According to TASK, an O vacancy with added 2 H near the interface of orthorhombic Hf0.5Zr0.5O2(100) on amorphous SiO2 (located 0.3 Å inside the orthorhombic Hf0.5Zr0.5O2 layer from interface 1) (remark: one site in one model; shallow levels aren't counted; the passivant doesn't stay bonded at the defect) has a stable charge state with the Fermi level at the VBM of orthorhombic Hf0.5Zr0.5O2 of 4 e and an equilibrium defect charge state for E_F at the orthorhombic Hf0.5Zr0.5O2 CBM of -2 e.